DFT results

interstitial H near the interface of SiO2 on relaxed Si0.25Ge0.75(001), 5.7 Å into the amorphous SiO2 from interface 2, bonded to 1 O at charge +1, bonded to 1 Si at charge -1 | DFT-HSE06 (remark: one site in one model; shallow levels aren't counted; its depth differs with its charge) | stable charge with the Fermi level at the VBM of Si0.25Ge0.75 1 e | stable charge with the Fermi level at the CBM of Si0.25Ge0.75 -1 e